Computed values

Compound	Symmetry	Case	Method	Remark	Result
gold (Au)	Fm-3m, no. 225	calcium diffusing by the vacancy mechanism, occupying the Au lattice site, associated with a missing Au atom	r2SCAN	this method missed its lab check on differences between solutes	diffusion activation energy at the equilibrium vacancy concentration 0.76 eV; diffusion activation energy at constant vacancy concentration 0.33 eV
divanadium nitride (V2N)	P-31m, no. 162	zinc diffusing by the vacancy mechanism, at a V lattice site with a paired V vacancy, rich limits bounded by the pure elements or by spontaneously forming vacancies, no competing compounds included	RPBE on r2SCAN geometries	the same calculation in r2SCAN missed its lab check; a structure wasn't relaxed in its final electronic state; diffusion in real samples may be far faster	activation energy of diffusion with equilibrium vacancies, V-rich 4.85 eV; activation energy of diffusion with equilibrium vacancies, N-rich 3.57 eV